With r²SCAN, we obtain for Rb₂HfCl₂I₄ (space group No. 12) (under uniaxial strain of -0.5% in the [100] direction) a mean atomic volume of 38 A^3/atom. With SevenNet-0 (machine-learned potential), we obtain for Ti7Cr (space group Cmmm) a Voigt–Reuss–Hill shear modulus of 13.87 GPa, a VRH-averaged elastic modulus E of 39.90 GPa, a Hill-averaged Poisson ratio of 0.438, a longitudinal sound velocity vl (polycrystalline) of 5.066 km/s, a transverse wave speed cT in a polycrystalline solid of 1.683 km/s and a Debye temperature derived from elastic moduli of 224.4 K. With GGA-PBEsol, we obtain for Na₂CdSiS₂Se₂ (space group No. 42) a me* of 0.22 m_e. With r²SCAN, we obtain for Fe₃PdB₂ (space group No. 42) a cell parameter a of 4.360 Å, a b of 7.373 Å, a c lattice constant of 7.398 Å, a crystallographic density Dx of 8.255 g cm⁻³, a mean nearest-neighbour distance of 2.206 Å and an average distance from Pd to its 15 nearest neighbors of 2.573 Å.